First-principles data

According to PET-OMat-S (machine-learned potential), orthorhombic CrCu$_3$ [Pmmn] (-2% equibiaxial strain in (001)) has an average volume per atom of 12.3 Å^3/atom.
According to DFT (PBEsol), trigonal NiSn$_4$ [P3$_1$21] has an average volume per atom of 22.3 Å^3/atom.